At the r2SCAN level, an N vacancy with 2 H atoms added near the interface between Si3N4 and the polar faces of GaN (interface 1 between GaN (Ga face, (0001)) and amorphous Si3N4, 1.5 Å into the Si3N4) (remark: one site in one model; one charge is only metastable; its rebonding leaves an atom further out short of a bond; the same calculation in HSE06 missed its lab check) shows an energy of the +1/0 transition level relative to the valence-band edge of GaN of 2.66 eV.
According to TASK, a V_N–2H complex near the Al2SiO5/GaN(0001) interface (1.5 Å deep in GaN, interface 1, Ga-face (0001) GaN/Al2SiO5) (remark: one site in one model; a metastable level in HSE06; its depth differs with its charge; the same calculation in HSE06 missed its lab check) has an energy of the +1/0 transition level relative to the valence-band edge of GaN of 2.84 eV and an energy of the 0/-1 transition level relative to the valence-band edge of GaN of 2.61 eV.
At the r2SCAN level, an N vacancy complexed with F near the interface of coherently strained Al0.25Ga0.75N on GaN(0001) (1.6 Å into the Al0.25Ga0.75N from interface 2, the N face, (000-1), of GaN against Al0.25Ga0.75N) (remark: one site in one model; a metastable level in HSE06; the same calculation in HSE06 missed its lab check) shows an energy of the +2/+1 transition level relative to the valence-band edge of GaN of 2.16 eV and an energy of the +1/0 transition level relative to the valence-band edge of GaN of 1.77 eV.
At the TASK level, V_O defect in the interface region of SiO2 on GaN(1-100) (interface 1, depth 4.5 Å into a-SiO2, 2 silicon neighbors) (remark: one site in one model; a metastable level in HSE06; not converged with the cell's size; the same calculation in HSE06 missed its lab check) shows an energy of the +2/+1 transition level relative to the valence-band edge of GaN of 1.33 eV.
According to TASK, N replacing O near the interface between an Al2O3 overlayer and GaN(0001) (Ga-face (0001) GaN/amorphous Al2O3 interface 1, 1.1 Å on the a-Al2O3 side, bonded to 2 Al + 1 Ga) (remark: one site in one model; a metastable level in HSE06; the glass itself may hold the carrier; includes a wider rearrangement of the stack; its depth differs with its charge; the same calculation in HSE06 missed its lab check) has an energy of the +2/+1 transition level relative to the valence-band edge of GaN of 0.16 eV.
According to HSE06, an O vacancy near the interface of HfO2 on GaN(0001) (3.9 Å into the amorphous HfO2 from interface 2, the N face, (000-1), of GaN against HfO2, at a site bonded to 4 Hf) (remark: one site in one model; a metastable level; this method missed its lab check) has an energy of the +1/0 transition level relative to the valence-band edge of GaN of 2.67 eV, a depth of the (+1/0) level below the GaN conduction band minimum of 0.54 eV, an Et − Ev (+1/0), a-HfO2 of 3.55 eV and an EC − Et (+1/0, a-HfO2) of 2.01 eV.